First-principles data

Ni3AuZn2 intermetallic (P4/mmm) was studied in r2SCAN, where its average volume of nickel atoms by Bader partitioning equals 11.5 Å^3, its average volume of gold atoms by Bader partitioning equals 17.2 Å^3 and its average volume of zinc atoms by Bader partitioning equals 11.1 Å^3. Within r²SCAN+rVV10, CsRbNaBi intermetallic (P-3m1) is found to have an average volume of cesium atoms by Bader partitioning of 44.3 Å^3, an average volume of rubidium atoms by Bader partitioning of 34.6 Å^3, an average volume of sodium atoms by Bader partitioning of 15.1 Å^3 and an average volume of bismuth atoms by Bader partitioning of 81.0 Å^3. Within r2SCAN, Hf3Zr2In intermetallic (Cmmm) is found to have an average volume of hafnium atoms by Bader partitioning of 22.3 Å^3, an average volume of zirconium atoms by Bader partitioning of 19.7 Å^3 and an average volume of indium atoms by Bader partitioning of 27.5 Å^3. Within r2SCAN, CsKMgF4 (I4mm) is found to have an average volume of cesium atoms by Bader partitioning of 32.7 Å^3, an average volume of potassium atoms by Bader partitioning of 20.3 Å^3, an average volume of magnesium atoms by Bader partitioning of 4.5 Å^3 and an average volume of fluorine atoms by Bader partitioning of 15.3 Å^3. NiAu3Bi8 intermetallic (R-3) was studied in r²SCAN+rVV10, where its average volume of nickel atoms by Bader partitioning equals 15.2 Å^3, its average volume of gold atoms by Bader partitioning equals 25.1 Å^3 and its average volume of bismuth atoms by Bader partitioning equals 28.4 Å^3. the magnesium rhodium antimonide MgRh2Sb (P4/mmm) was studied in r2SCAN, where its average volume of magnesium atoms by Bader partitioning equals 5.1 Å^3, its average volume of rhodium atoms by Bader partitioning equals 19.5 Å^3 and its average volume of antimony atoms by Bader partitioning equals 18.8 Å^3. simple cubic elemental bismuth (Pm-3m) was studied in r²SCAN+rVV10, where its average volume of bismuth atoms by Bader partitioning equals 33.8 Å^3. Cs2H2TeSe (Pm) was studied in r²SCAN+rVV10, where its average volume of cesium atoms by Bader partitioning equals 42.0 Å^3, its average volume of hydrogen atoms by Bader partitioning equals 10.5 Å^3, its average volume of tellurium atoms by Bader partitioning equals 54.6 Å^3 and its average volume of selenium atoms by Bader partitioning equals 48.2 Å^3.